Computed values

formula  system  functional  remark  result
OH-terminated α-cristobalite SiO2(101) bearing 4.9 single Si–OH groups per square nanometer  C atom (in C13H17HfO; bonded to H, 2 C and Hf; one of 8 alike) of the adsorbed product of the step O-H* + Hf(MeCp)2Me(OMe) → O-Hf(MeCp)2(OMe)* + CH4, coverage = 0.61/nm2  HSE06 ΔSCF on r²SCAN+rVV10 geometries  not checked against measurements; the product may have lower forms  core-level C 1s binding-energy shift (relative to C bonded to H, 2 C and Hf in gaseous Hf(MeCp)2Me(OMe), 1.42, 1.42 and 2.50 Å from its heavy neighbours) 0.37 eV
amorphous HfO2 with 6.7 OH per nm²  C atom (bonded to 3 H and C; one of 2 alike) of intact adsorbed acetone, coverage 0.84 per nm²  HSE06 ΔSCF on r²SCAN+rVV10 geometries  not checked against measurements; one small patch, and a learned potential made the glass; a bond of the surface opens  core-level C 1s binding-energy shift (relative to C bonded to 3 H and C in gaseous acetone) -1.89 eV